crystal & space group & method & result \\
\hline
L-antimony(III) oxide fluoride & - & DFT (r2SCAN) & density 4.91 g cm⁻³; decomposition energy ΔEd (compound minus competing phases) 30 meV/atom; E_coh 3.97 eV per atom \\
rhombohedral thallium(I) hexafluoroantimonate (TlSbF6) & R-3 & DFT (r2SCAN) & density 5.66 g cm⁻³; decomposition energy ΔEd (compound minus competing phases) -169 meV/atom; E_coh 3.71 eV per atom \\
monoclinic TeSe2 & P2/m & r2SCAN+D4 & density 5.22 g cm⁻³ \\
orthorhombic EuBi2 & Cmcm & DFT (r2SCAN) & density 9.86 g cm⁻³; decomposition energy ΔEd (compound minus competing phases) -37 meV/atom; E_coh 2.98 eV per atom; density of states at the Fermi energy 0.45 per eV per atom \\
cubic CrPt6Ga & Fm-3m & DFT (PBE) & density 17.70 g cm⁻³; decomposition energy ΔEd (compound minus competing phases) 16 meV/atom; E_coh 5.33 eV per atom; density of states at the Fermi energy 1.01 per eV per atom \\
hexagonal NaC6 & P6/mmm & r2SCAN+rVV10 & density 2.18 g cm⁻³; E_coh 6.75 eV per atom; density of states at the Fermi energy 0.229 per eV per atom \\
RbMnF4 & P4/mmm & DFT (PBE) & density 3.58 g cm⁻³; E_coh 4.17 eV per atom; density of states at the Fermi energy 0.11 per eV per atom \\
BaTaO2(OH)3 & P1 & r2SCAN+rVV10 & density 6.18 g cm⁻³; decomposition energy ΔEd (compound minus competing phases) 26 meV/atom; E_coh 5.49 eV per atom \\